Simulation summary

PBE+D3(BJ) gives GaAlSb2 (11-20) [R3m, rhombohedral] (8.8 Å film) a calculated bandgap energy of 0.65 eV.

HSE06 predicts that diamond cubic Si has a calculated bandgap energy of 1.21 eV. Experiment gives it a band gap of 1.12 eV (cubic, 298 K).

HSE06 gives 3C-SiC a calculated bandgap energy of 2.26 eV. As measured, it has a band gap of 2.2 eV (3C, 298 K).

HSE06 predicts that HfSnS4 [Pc, monoclinic] has a calculated bandgap energy of 0.99 eV.